Calculated properties

Task: estimate the PBEsol on r²SCAN geometries result for Ir interstitial in a-HfSiO$_4$ (charge q = +1, average of all cells) (remark: not checked against measurements; a learned potential made the glass).
Answer: migration barrier over 10 Å from the lowest-energy site 2.65 eV

Q: What does r²SCAN+rVV10 on r²SCAN geometries give for Ca_i in a-SiN:H ([H] = 20 at.%) (charge q = 0, average of all cells) (remark: not checked against measurements; the glass is a bond-switching model; the guest binds to a flaw of the glass in some cells; a lower path may be missing)?
A: The migration barrier over 10 Å from the lowest-energy site is 2.56 eV.

Q: What does DD-PBE0 on r²SCAN geometries give for an extra Rh atom in organosilicate glass (SiCOH) with one methyl group to each Si (charge 0, mean over cells) (remark: not checked against measurements; the glass is a bond-switching model)?
A: The migration barrier over 10 Å from the lowest-energy site is 1.00 eV.

Q: What does r²SCAN give for Cu interstitial in a-Nb$_2$O$_5$ (charge q = +1, average of all cells) (remark: not checked against measurements; a learned potential made the glass)?
A: The migration barrier over 10 Å from the lowest-energy site is 0.78 eV.

Q: What does r²SCAN give for Ni_i in a-SiN:H ([H] = 20 at.%) (charge q = +1, average of all cells) (remark: not checked against measurements; the glass is a bond-switching model)?
A: The migration barrier over 10 Å from the lowest-energy site is 1.56 eV.

Task: estimate the r²SCAN+rVV10 on r²SCAN geometries result for Ba interstitial in a-Al$_2$O$_3$ (charge q = +2, average of all cells) (remark: not checked against measurements; a learned potential made the glass; a lower path may be missing).
Answer: migration barrier over 10 Å from the lowest-energy site 5.61 eV

Q: What does r²SCAN give for a single Ca interstitial in a-C:H with 36% H content (charge q = +1, average of all cells) (remark: not checked against measurements; the glass is a bond-switching model; charge or spin leaves the guest in some cells)?
A: The migration barrier over 10 Å from the lowest-energy site is 1.83 eV.

Task: estimate the HSE06 on r²SCAN geometries result for an extra Co atom in amorphous Al2O3 (charge 0, mean over cells) (remark: not checked against measurements; a learned potential made the glass; charge or spin leaves the guest in some cells; an electronic state is unsure).
Answer: migration barrier over 10 Å from the lowest-energy site 2.12 eV

Task: estimate the r²SCAN result for an interstitial Mo atom in phosphosilicate glass with P/Si ratio 1/8 (charge q = +1, average of all cells) (remark: not checked against measurements; the glass is a bond-switching model; an electronic state is unsure; a lower path may be missing).
Answer: migration barrier over 10 Å from the lowest-energy site 2.18 eV